First-principles data

At the r2SCAN+rVV10 level, amorphous Ge22Sb43Te35 (remark: a learned potential made the glass) shows a harmonic heat capacity at 100 K of 0.177 J/g·K, a harmonic heat capacity at 150 K of 0.198 J/g·K, a harmonic heat capacity at 200 K of 0.207 J/g·K, a harmonic heat capacity at 250 K of 0.212 J/g·K, a harmonic heat capacity at room temperature of 0.215 J/g·K and a harmonic heat capacity at 400 K of 0.217 J/g·K.
According to r2SCAN+rVV10, amorphous Si40N55H5 (at.%, ρ = 2.577 g/cm³) (remark: a learned potential made the glass; the glass is under strong stress) has a harmonic heat capacity at 100 K of 0.171 J/g·K, a harmonic heat capacity at 150 K of 0.335 J/g·K, a harmonic heat capacity at 200 K of 0.491 J/g·K, a harmonic heat capacity at 250 K of 0.626 J/g·K, a harmonic heat capacity at room temperature of 0.740 J/g·K and a harmonic heat capacity at 400 K of 0.906 J/g·K.
According to r²SCAN, amorphous Ni69La25P6 (remark: a learned potential made the glass) has a harmonic heat capacity at 500 K of 0.317 J/g·K and a harmonic heat capacity at 600 K of 0.319 J/g·K.
According to r2SCAN+rVV10, amorphous As32Te42Se26 (remark: a learned potential made the glass) has a harmonic heat capacity at 500 K of 0.251 J/g·K and a harmonic heat capacity at 600 K of 0.252 J/g·K.
At the r2SCAN+rVV10 level, amorphous Hf31Nb25W23Zr21 oxide (remark: a learned potential made the glass; the cells have voids) shows a harmonic heat capacity at 100 K of 0.150 J/g·K, a harmonic heat capacity at 150 K of 0.221 J/g·K, a harmonic heat capacity at 200 K of 0.276 J/g·K, a harmonic heat capacity at 250 K of 0.318 J/g·K, a harmonic heat capacity at room temperature of 0.349 J/g·K and a harmonic heat capacity at 400 K of 0.391 J/g·K.
At the r2SCAN+rVV10 level, amorphous 39Al2O3·41.2SiO2·8.1Li2O·11.8SrO (remark: a learned potential made the glass) shows a harmonic heat capacity at 100 K of 0.258 J/g·K, a harmonic heat capacity at 150 K of 0.414 J/g·K, a harmonic heat capacity at 200 K of 0.548 J/g·K, a harmonic heat capacity at 250 K of 0.657 J/g·K, a harmonic heat capacity at room temperature of 0.746 J/g·K and a harmonic heat capacity at 400 K of 0.873 J/g·K.
According to r2SCAN+rVV10, amorphous Ge23In17Se60 (remark: a learned potential made the glass) has a harmonic heat capacity at 500 K of 0.293 J/g·K and a harmonic heat capacity at 600 K of 0.295 J/g·K.
At the r2SCAN+rVV10 level, amorphous 90.3SiO2·7.2TiO2·2.6Al2O3 (remark: a learned potential made the glass) shows a harmonic heat capacity at 100 K of 0.262 J/g·K, a harmonic heat capacity at 150 K of 0.411 J/g·K, a harmonic heat capacity at 200 K of 0.536 J/g·K, a harmonic heat capacity at 250 K of 0.641 J/g·K, a harmonic heat capacity at room temperature of 0.730 J/g·K and a harmonic heat capacity at 400 K of 0.865 J/g·K.
At the r2SCAN+rVV10 level, amorphous In77Sn18Zr5 oxide (remark: a learned potential made the glass) shows a harmonic heat capacity at 100 K of 0.164 J/g·K, a harmonic heat capacity at 150 K of 0.239 J/g·K, a harmonic heat capacity at 200 K of 0.296 J/g·K, a harmonic heat capacity at 250 K of 0.337 J/g·K, a harmonic heat capacity at room temperature of 0.366 J/g·K and a harmonic heat capacity at 400 K of 0.403 J/g·K.
According to r²SCAN, amorphous W64Ta24Cu12 (remark: a learned potential made the glass) has a harmonic heat capacity at 500 K of 0.146 J/g·K and a harmonic heat capacity at 600 K of 0.146 J/g·K.
According to r2SCAN+rVV10, amorphous Si87Mg13 oxide (remark: a learned potential made the glass; the cells have voids) has a harmonic heat capacity at 100 K of 0.268 J/g·K, a harmonic heat capacity at 150 K of 0.422 J/g·K, a harmonic heat capacity at 200 K of 0.551 J/g·K, a harmonic heat capacity at 250 K of 0.660 J/g·K, a harmonic heat capacity at room temperature of 0.750 J/g·K and a harmonic heat capacity at 400 K of 0.888 J/g·K.
According to r2SCAN+rVV10, amorphous Si53Na26Zr12Ti9 oxide (remark: a learned potential made the glass) has a harmonic heat capacity at 100 K of 0.290 J/g·K, a harmonic heat capacity at 150 K of 0.432 J/g·K, a harmonic heat capacity at 200 K of 0.543 J/g·K, a harmonic heat capacity at 250 K of 0.632 J/g·K, a harmonic heat capacity at room temperature of 0.703 J/g·K and a harmonic heat capacity at 400 K of 0.807 J/g·K.
At the r2SCAN+rVV10 level, amorphous Si0.94Zr0.06O0.096N1.27 (remark: a learned potential made the glass) shows a harmonic heat capacity at 100 K of 0.153 J/g·K, a harmonic heat capacity at 150 K of 0.293 J/g·K, a harmonic heat capacity at 200 K of 0.426 J/g·K, a harmonic heat capacity at 250 K of 0.543 J/g·K, a harmonic heat capacity at room temperature of 0.643 J/g·K and a harmonic heat capacity at 400 K of 0.792 J/g·K.
According to r2SCAN+rVV10, amorphous Ge18As32S50 (remark: a learned potential made the glass) has a harmonic heat capacity at 500 K of 0.452 J/g·K and a harmonic heat capacity at 600 K of 0.457 J/g·K.
At the r2SCAN+rVV10 level, amorphous Sb32Te55Se13 (remark: a learned potential made the glass) shows a harmonic heat capacity at 100 K of 0.175 J/g·K, a harmonic heat capacity at 150 K of 0.192 J/g·K, a harmonic heat capacity at 200 K of 0.199 J/g·K, a harmonic heat capacity at 250 K of 0.203 J/g·K, a harmonic heat capacity at room temperature of 0.204 J/g·K and a harmonic heat capacity at 400 K of 0.206 J/g·K.
At the r2SCAN+rVV10 level, amorphous Ti60Ta21Nb19 oxide (remark: a learned potential made the glass) shows a harmonic heat capacity at 100 K of 0.190 J/g·K, a harmonic heat capacity at 150 K of 0.296 J/g·K, a harmonic heat capacity at 200 K of 0.380 J/g·K, a harmonic heat capacity at 250 K of 0.443 J/g·K, a harmonic heat capacity at room temperature of 0.490 J/g·K and a harmonic heat capacity at 400 K of 0.551 J/g·K.
At the r2SCAN+rVV10 level, amorphous Al38B37Si25 oxide (remark: a learned potential made the glass) shows a harmonic heat capacity at 500 K of 1.07 J/g·K and a harmonic heat capacity at 600 K of 1.14 J/g·K.
According to r2SCAN+rVV10, amorphous Si44C56 (ρ = 2.537 g/cm³) (remark: a learned potential made the glass; the glass is under strong stress) has a harmonic heat capacity at 500 K of 1.05 J/g·K and a harmonic heat capacity at 600 K of 1.11 J/g·K.
At the r2SCAN+rVV10 level, amorphous 83TiO2·17Bi2O3 (remark: a learned potential made the glass) shows a harmonic heat capacity at 100 K of 0.180 J/g·K, a harmonic heat capacity at 150 K of 0.271 J/g·K, a harmonic heat capacity at 200 K of 0.343 J/g·K, a harmonic heat capacity at 250 K of 0.396 J/g·K, a harmonic heat capacity at room temperature of 0.435 J/g·K and a harmonic heat capacity at 400 K of 0.485 J/g·K.
At the r²SCAN level, amorphous Ta76Ti24 (remark: a learned potential made the glass; some cells are partly ordered) shows a harmonic heat capacity at 100 K of 0.120 J/g·K, a harmonic heat capacity at 150 K of 0.143 J/g·K, a harmonic heat capacity at 200 K of 0.153 J/g·K, a harmonic heat capacity at 250 K of 0.158 J/g·K, a harmonic heat capacity at room temperature of 0.160 J/g·K and a harmonic heat capacity at 400 K of 0.163 J/g·K.
According to r2SCAN+rVV10, amorphous 50.4In2O3·22.6SiO2·15SnO2·12ZnO (remark: a learned potential made the glass) has a harmonic heat capacity at 100 K of 0.175 J/g·K, a harmonic heat capacity at 150 K of 0.254 J/g·K, a harmonic heat capacity at 200 K of 0.315 J/g·K, a harmonic heat capacity at 250 K of 0.361 J/g·K, a harmonic heat capacity at room temperature of 0.394 J/g·K and a harmonic heat capacity at 400 K of 0.438 J/g·K.
According to r2SCAN+rVV10, amorphous Si0.89Zr0.11O0.348N1.101 (remark: a learned potential made the glass) has a harmonic heat capacity at 100 K of 0.170 J/g·K, a harmonic heat capacity at 150 K of 0.305 J/g·K, a harmonic heat capacity at 200 K of 0.429 J/g·K, a harmonic heat capacity at 250 K of 0.537 J/g·K, a harmonic heat capacity at room temperature of 0.628 J/g·K and a harmonic heat capacity at 400 K of 0.764 J/g·K.
According to r2SCAN+rVV10, amorphous Zr48Al31Hf21 oxynitride with 29% N (remark: a learned potential made the glass) has a harmonic heat capacity at 100 K of 0.152 J/g·K, a harmonic heat capacity at 150 K of 0.242 J/g·K, a harmonic heat capacity at 200 K of 0.315 J/g·K, a harmonic heat capacity at 250 K of 0.371 J/g·K, a harmonic heat capacity at room temperature of 0.413 J/g·K and a harmonic heat capacity at 400 K of 0.468 J/g·K.
According to r2SCAN+rVV10, amorphous 54Ta2O5·35Lu2O3·11Al2O3 (remark: a learned potential made the glass) has a harmonic heat capacity at 100 K of 0.127 J/g·K, a harmonic heat capacity at 150 K of 0.185 J/g·K, a harmonic heat capacity at 200 K of 0.230 J/g·K, a harmonic heat capacity at 250 K of 0.264 J/g·K, a harmonic heat capacity at room temperature of 0.290 J/g·K and a harmonic heat capacity at 400 K of 0.324 J/g·K.